DFT results

amorphous oxide of In and Zn in the atomic ratio 1:5, Zn atom (bonded to 4 O; 2.05 Å from the defect) at an O vacancy with one H 4.0 Å away (charge -1; as H on metal; the missing O was bonded to 4 Zn; the metals nearest to the vacant site are In at 1.9 Å, Zn at 2.0 Å, Zn at 2.0 Å, Zn at 2.0 Å and In at 3.2 Å) by HSE06 on r²SCAN geometries (remark: such values missed their lab check; a learned potential made the glass; it may ionize in a larger cell; metals trap two of the electrons, and in HSE06 such forms are almost never as stable as charge +1) -> ⁶⁷Zn NQCC (C_Q) 17.3 MHz
interstitial H near the interface of amorphous La2O3 on amorphous HfO2, 5.2 Å into the amorphous HfO2 from interface 1, bonded to 1 O at charge +1, bonded to 3 Hf at charge -1 by TASK (remark: one site in one model; shallow levels aren't counted) -> energetically favored charge state with the Fermi level at the top of the valence band of amorphous La₂O₃ 1 e, stable defect charge for the Fermi level at the bottom of the conduction band of amorphous La₂O₃ -1 e
monoclinic Ga₂O₃, Al-on-Ga substitution complexed with a Ca-on-Ga substitution, charge +1, spin 1, on the Ga site with 6 O at a mean 2.00 Å and the Ga site with 6 O at a mean 2.00 Å, about C1 symmetry, nucleus: O with 2 Ga at 1.90 to 2.07 Å and 1 Ca at 2.31 Å, with the most spin by r²SCAN on HSE06 geometries -> ¹⁷O quadrupolar coupling constant C_Q -11.5 MHz, integrated spin magnetization in the atom's Voronoi volume 0.723 electrons
c-Si, substitutional Bi complexed with a lattice vacancy, charge 0, spin 1/2, about Cs symmetry, nucleus: Si with 3 Si at 2.34 to 2.35 Å, 3.85 Å from the atom with the most spin by PBEsol on HSE06 geometries (remark: the ground state is unsure; may be spin-contaminated) -> integrated spin magnetization in the atom's Voronoi volume -0.092 electrons
BN, recoil event initiated on the nitrogen sublattice, hexagonal BN structure, atom with 3 B neighbours, 192 atoms at 0 K, lattice from r2SCAN+rVV10, recoil direction [1 -0.55 -0.45 -0.43] (45° from a bond), passing 0.6 Å from the N atom 5.0 Å along the path by r²SCAN molecular dynamics -> greatest distance of the primary recoil atom from its original site for an initial kinetic energy of 11.9 eV 1.31 Å, greatest distance of the primary recoil atom from its original site for an initial kinetic energy of 14.3 eV 1.51 Å, greatest distance of the primary recoil atom from its original site for an initial kinetic energy of 17.2 eV 1.74 Å, greatest distance of the primary recoil atom from its original site for an initial kinetic energy of 20.6 eV 2.05 Å, greatest distance of the primary recoil atom from its original site for an initial kinetic energy of 22.6 eV 2.35 Å, greatest distance of the primary recoil atom from its original site for an initial kinetic energy of 24.8 eV 3.02 Å
single Ir adatom at a type-A step edge (square microfacet) of Al(111) by r²SCAN+rVV10 (remark: this method missed its lab check on barriers; the adatom is metastable, as it's lower once it enters or rearranges the surface; it may sink or react before it hops) -> upper-terrace diffusion barrier (hopping) 0.230 eV, hop barrier for an adatom attached at the step's foot, moving along the step 0.959 eV
monoclinic ZrO₂ in P2₁/c, C-on-O substitution complexed with an Y-on-Zr substitution, charge +3, at a 3-fold site of O, C1 symmetry, local vibrational mode: the highest of 3, mainly a stretch of O-C by r²SCAN (remark: its lab check passed, but had no case like this) -> change in harmonic wavenumber when the defect's carbon-12 atom is replaced by carbon-13 -30.7 cm-1, ¹⁶O → ¹⁸O isotope shift of the harmonic frequency for an O atom 1.30 Å from the defect C atom -23.6 cm-1
Si-substituted perovskite BaZrO₃ (1 Si on Zr sites per 8 formula units), stress-free, space group Cm, pseudocubic axes a ≤ b ≤ c by PBEsol on r²SCAN+rVV10 geometries (remark: this method missed its lab check; its symmetry isn't settled) -> aa component of the electronic dielectric tensor 4.89, high-frequency dielectric constant along b 4.89, c-axis electronic dielectric constant 4.89
an As vacancy near the interface of Al2O3 on In0.5Ga0.5As(110), 3.1 Å into the In0.5Ga0.5As from interface 1, the upper (110) face of In0.5Ga0.5As against Al2O3, at a site bonded to 2 Ga + 2 In by HISS (remark: one site in one model; includes a wider rearrangement of the stack; not converged with the cell's size; the same calculation in HSE06 missed its lab check) -> effective correlation energy U (negative for negative-U behavior), charge state +1 0.85 eV, effective correlation energy U (negative for negative-U behavior), charge state 0 0.05 eV, effective correlation energy U (negative for negative-U behavior), charge state -1 0.59 eV, effective correlation energy U (negative for negative-U behavior), charge state -2 -0.13 eV
cubic ZrN in Fm3̄m, relaxed [111] tensile loading at a fixed hydrostatic pressure of 8 GPa, with the pressurized crystal as the stress and strain reference by r²SCAN (remark: past the first instability in r2SCAN) -> enthalpy per atom at 37.5% tensile strain relative to zero strain 1473.4 meV atom⁻¹, enthalpy per atom at 40% tensile strain relative to zero strain 1643.0 meV atom⁻¹, enthalpy per atom at 42.5% tensile strain relative to zero strain 1814.4 meV atom⁻¹, enthalpy per atom at 45% tensile strain relative to zero strain 1985.1 meV atom⁻¹, enthalpy per atom at 47.5% tensile strain relative to zero strain 2151.8 meV atom⁻¹
LaCl3(10-10), reaction La* + 3 Cl* + HNMe2(g) → La vacancy + LaCl2(NMe2)(g) + HCl(g) at a top La atom (originally bonded to 8 Cl), 1.96 nm² cell by rev-vdW-DF2//r²SCAN+rVV10 (remark: r2SCAN+rVV10 missed its lab check on which materials etch) -> overall reaction energy, normalised to the number of atoms removed 5.68 eV
Ir_Mo in the first atomic plane of stepped Mo(321) by RPBE on rescaled rev-vdW-DF2 geometries (remark: the same calculation in rev-vdW-DF2 missed its lab check on pure metals) -> Ir_Mo defect formation energy with chemical potentials from solid Ir and solid Mo -0.77 eV, ΔE_seg (this site minus the equivalent site at 4.0 Å depth) -1.01 eV